Computed values

Within optB86b-vdW, Ge1 La1 Rh1 Y1 (Amm2, No. 38) is found to have a formation energy of -0.84 eV per atom.
VRuIrGa (F-43m) was studied in GGA-PBEsol, where its formation energy equals -0.42 eV per atom.
SbAs3N4O4 (P1) was studied in r²SCAN, where its formation energy equals -0.17 eV per atom.
Within HSE, Cd1 Li2 Sb2 Zn1 (R3m, No. 160) (remark: doubtful: it includes the strain energy of another functional's geometry) is found to have a formation energy of -0.45 eV per atom.
Within optB88-vdW, Al5 As2 Sb3 (R3m, No. 160) (remark: doubtful: it includes the strain energy of another functional's geometry) is found to have a formation energy of -0.34 eV per atom.
Mg1 Si3 Sr1 (I-4m2, No. 119) was studied in AM05+SOC (remark: doubtful: it includes the strain energy of another functional's geometry), where its formation energy equals -0.17 eV per atom.
Hf3N4 (C2/m) was studied in r²SCAN, where its formation energy equals -1.87 eV per atom.
Within DFT-LDA, Sr2MgCrO6 (I4/m) (remark: doubtful: it includes the strain energy of another functional's geometry) is found to have a formation energy of -2.93 eV per atom.
Hf2 Pt1 Zr1 (P4/mmm, No. 123) was studied in HSE (remark: doubtful: it includes the strain energy of another functional's geometry), where its formation energy equals -0.58 eV per atom.
Br3 Cl1 Cs1 In1 Rb2 (Pm, No. 6) was studied in HSE, where its formation energy equals -1.66 eV per atom.
Within rMS-RPBEl, Ag1 Lu3 O6 (P2/m, No. 10) is found to have a formation energy of -2.46 eV per atom.
Br1 O4 Sc3 (P4/mmm, No. 123) was studied in MACE-MPA-0 (machine-learned potential), where its formation energy equals -3.23 eV per atom.
Within r²SCAN, Al1 Cu2 Pd1 (P4/mmm, No. 123) is found to have a formation energy of -0.41 eV per atom.
Ti3ZnN2 (P63/mmc) was studied in SG4, where its formation energy equals -1.36 eV per atom.
Be2 Cd1 Te6 Zn3 (P3m1, No. 156) was studied in GGA-PBEsol, where its formation energy equals -0.34 eV per atom.
Cu3 Ru1 (Pm-3m, No. 221) was studied in GGA-PBEsol, where its formation energy equals 0.30 eV per atom.
B3 Ti1 (C2/m, No. 12) was studied in GGA-PBEsol, where its formation energy equals -0.57 eV per atom.
Within GGA-PBEsol, Ir2 Mo5 Ta1 (P-4m2, No. 115) is found to have a formation energy of -0.17 eV per atom.
Cd1 Se3 Sr2 (Immm, No. 71) was studied in MACE-MPA-0 (machine-learned potential), where its formation energy equals -1.51 eV per atom.
Rb3P (P63/mmc) was studied in GGA-PBEsol, where its formation energy equals -0.17 eV per atom.
cubic TiS2 (Fd-3m, No. 227) was studied in DFT-LDA (remark: doubtful: it includes the strain energy of another functional's geometry), where its formation energy equals -1.51 eV per atom. When TiS2 (A (low-temperature solid), P-3m1) is measured, the formation enthalpy is -407.1 kJ/mol, or -1.4064 eV/atom (298 K).
Mg2PbGeSb4 (I-4) was studied in MACE-MPA-0 (machine-learned potential), where its formation energy equals -0.02 eV per atom.
Within HSE, Hg1 K2 Se1 (Fm-3m, No. 225) is found to have a formation energy of -0.83 eV per atom.
Sr2Ag3In (Cm) was studied in vdW-DF2, where its formation energy equals -0.44 eV per atom.
Cl6 Cs1 Ir1 Rb2 (I4/m, No. 87) was studied in GGA-PBEsol, where its formation energy equals -1.44 eV per atom.
Within rev-vdW-DF2, N1 Pd1 Sc1 Ti2 (I4/mcm, No. 140) (remark: doubtful: it includes the strain energy of another functional's geometry) is found to have a formation energy of -1.23 eV per atom.
P1 Se1 Zn1 (Pmn2_1, No. 31) was studied in MACE-MPA-0 (machine-learned potential), where its formation energy equals -0.12 eV per atom.
HfZrGa (P4/nmm) was studied in r²SCAN, where its formation energy equals -0.43 eV per atom.
Within r²SCAN, K2 Na2 S1 Se1 (P4mm, No. 99) is found to have a formation energy of -1.07 eV per atom.
Within MACE-MPA-0 (machine-learned potential), In3Al3N2As4 (P3m1) is found to have a formation energy of -0.16 eV per atom.
Within HSE, Ga1 In1 Ti1 Y1 (F-43m, No. 216) (remark: not the ground state; doubtful: it includes the strain energy of another functional's geometry) is found to have a formation energy of -0.38 eV per atom.
Within DFT-LDA, Ca2 Rh1 (I4/mcm, No. 140) is found to have a formation energy of -0.35 eV per atom.